Calculated properties

C₁₃H₁₁Br₂N₂Sb (#8)
functional: BEEF-vdW
computed bandgap: 2.1 eV

RuCuSr₃O₆ (#15)
functional: PET-OMat-S (machine-learned potential)
bulk modulus B: 98 GPa

Ni₂PdRhSi₂ (#99)
functional: PET-OMat-S (machine-learned potential)
bulk modulus B: 197 GPa

CuAlW2O8 (P-3m1)
functional: r2SCAN meta-GGA
electron effective mass: 2.21 m₀